## C49-TiSi₂
HSE06 hybrid DFT results
density of states within about 0.2 eV of the Fermi level: 0.201 states/eV per atom

## Co2 Ni1 Te6 in P3̄1m, #162, free-standing 2D crystal, number of layers: 2
vdW-DF results
density of states within about 0.2 eV of the Fermi level: 0.485 states/eV per atom

## Au1 Cu1 In1 Y1, thin (110)-oriented layer, ca. 10 Å thick
HSE06 hybrid DFT results
remark: doubtful
density of states within about 0.2 eV of the Fermi level: 0.429 states/eV per atom

## Au1 Bi2 Ca1 in I4/mmm, #139
r2SCAN meta-GGA results
density of states within about 0.2 eV of the Fermi level: 0.467 states/eV per atom
shear modulus (Hill average): 11.84 GPa
Young's modulus (Hill average): 32.89 GPa
elastic constant C11: 75.90 GPa
elastic constant C12: 39.71 GPa
elastic constant C13: 40.34 GPa

## (001)-oriented Ru6 Ta5 Zr1 surface in P2/m, #10, d_slab = 13.6 Å
HSE06 hybrid DFT results
density of states within about 0.2 eV of the Fermi level: 0.482 states/eV per atom

## C3 Hf2 Nb1 in P3̄m1, #164
r2SCAN meta-GGA results
density of states within about 0.2 eV of the Fermi level: 0.246 states/eV per atom

## (101̄1)-oriented Co1 Ir1 surface in R3̄m, #166, d_slab = 4.5 Å
r2SCAN meta-GGA results
density of states within about 0.2 eV of the Fermi level: 0.931 states/eV per atom
spin polarisation near the Fermi level: -11.07 %
largest spin moment on one atom: 2.112 μB

## (110)-oriented Ba2 Mo1 O6 Y1 surface in Fm3̄m, #225, d_slab = 11.8 Å
DFT-LDA results
density of states within about 0.2 eV of the Fermi level: 0.490 states/eV per atom

## Ga1 Pd2 Sr2 in C2/c, #15
WC results
density of states within about 0.2 eV of the Fermi level: 0.365 states/eV per atom

## PdAuIn4 in P4/mmm, (101) surface, 3.7 Å film
HSE06 hybrid DFT results
remark: doubtful
density of states within about 0.2 eV of the Fermi level: 0.436 states/eV per atom

## (100)-oriented B2 La2 N3 Ni2 Y1 surface in I4/mmm, #139, d_slab = 7.3 Å
vdW-DF2 results
density of states within about 0.2 eV of the Fermi level: 0.524 states/eV per atom

## Co1 Ge1 Ti1, thin (101̄0)-oriented layer, thickness t ≈ 10 Å (ordered-cell indices), Mo substitution at the outermost Co sites
DFT (PBEsol) results
density of states within about 0.2 eV of the Fermi level: 0.761 states/eV per atom

## Hf2 Se10 Sn2 Ta1 in C2/m, #12, free-standing 2D crystal, 1-layer-thick film
DFT (PBEsol) results
density of states within about 0.2 eV of the Fermi level: 0.159 states/eV per atom

## (110)-oriented alpha-ZrSi surface, d_slab = 6.6 Å
r2SCAN meta-GGA results
density of states within about 0.2 eV of the Fermi level: 0.412 states/eV per atom

## (101̄0)-oriented Mn3 Ni1 surface in P6₃/mmc, #194, d_slab = 4.3 Å
DFT-LDA results
density of states within about 0.2 eV of the Fermi level: 1.223 states/eV per atom

## Mo1 Ni5 in Cmmm, #65
r2SCAN meta-GGA results
density of states within about 0.2 eV of the Fermi level: 0.877 states/eV per atom

## S1 Y1, thin (001)-oriented layer, approximately 11 Å thick, with Mn on the outermost Y sites
DFT (PBEsol) results
density of states within about 0.2 eV of the Fermi level: 0.415 states/eV per atom
spin polarisation near the Fermi level: -74.14 %
largest spin moment on one atom: 3.913 μB

## (101)-oriented F2 Ru1 Y2 surface in I4/mmm, #139, d_slab = 13.5 Å
DFT (PBEsol) results
remark: doubtful
density of states within about 0.2 eV of the Fermi level: 0.404 states/eV per atom

## (100)-oriented Ag1 Ge2 Hf1 surface in P4/nmm, #129, d_slab = 9.6 Å
r²SCAN+SOC results
density of states within about 0.2 eV of the Fermi level: 0.553 states/eV per atom

## CoNi2Te2 in Ibam, (110) surface, 10.3 Å film
DFT-LDA results
density of states within about 0.2 eV of the Fermi level: 0.812 states/eV per atom

## (101)-oriented In4 Nb1 Rh5 surface in P4/mmm, #123, d_slab = 11.9 Å
HISS results
density of states within about 0.2 eV of the Fermi level: 0.348 states/eV per atom

## (100)-oriented As2 Ir2 Sr1 surface in I4/mmm, #139, d_slab = 4.0 Å
r2SCAN meta-GGA results
density of states within about 0.2 eV of the Fermi level: 0.876 states/eV per atom

## (101̄1)-oriented Ba1 Si2 surface in P6/mmm, #191, d_slab = 11.6 Å
r2SCAN meta-GGA results
remark: doubtful
density of states within about 0.2 eV of the Fermi level: 0.412 states/eV per atom

## (0001)-oriented Ag1 In2 Ni2 surface in P3̄m1, #164, d_slab = 10.4 Å
r²SCAN+rVV10 results
density of states within about 0.2 eV of the Fermi level: 0.576 states/eV per atom